Task: estimate the ωB97X-D3(BJ) result for the gas-phase formation of HfBrCl₃ and BBr₂Cl from HfCl₄ and BBr₃ via ligand exchange.
Answer: internuclear separation of the reacting Hf–Cl bond in the first reactant 2.31 Å, Hf–Cl Mayer bond order in the first reactant (reacting bond) 1.17, Hirshfeld charge of Hf in the first reactant 0.66 e, length of the reacting B–Br bond in the second reactant 1.89 Å, second-reactant Mayer bond order for the B–Br bond that undergoes reaction 1.38 and Hirshfeld charge at the B center of the second reactant 0.09 e

Task: estimate the ωB97X-D3(BJ) result for the post-reaction complex of the ligand exchange Hf(CH₃)Cl₃ + Al(CH₃)₃ → Hf(CH₃)₂Cl₂ + Al(CH₃)₂Cl in the gas phase (multiplicity: singlet).
Answer: distance between the Hf and Cl atoms whose bond is broken in the reaction 2.59 Å, Hf-Cl MBO (bond broken on reaction) 0.53, distance between the Al and C atoms whose bond is broken in the reaction 4.42 Å, Al-C MBO (bond broken on reaction) 0.00, Hf-C internuclear distance for the bond formed in going from reactants to products 2.18 Å and Mayer bond order of the Hf–C bond formed in the reaction 1.12

Task: estimate the ωB97X-D3(BJ) result for the gas-phase reaction HfCp2Cl2 + Si(NH2)4 → Hf(NH2)Cp2Cl + SiCl(NH2)3 (second reactant: a molecular model of an amino group; surface modeled: silicon nitride).
Answer: internuclear separation of the reacting Hf–Cl bond in the first reactant 2.41 Å, Hf–Cl Mayer bond order in the first reactant (reacting bond) 1.03, Hirshfeld charge of Hf in the first reactant 0.51 e, length of the reacting Si–N bond in the second reactant 1.72 Å, second-reactant Mayer bond order for the Si–N bond that undergoes reaction 1.18 and Hirshfeld charge at the Si center of the second reactant 0.46 e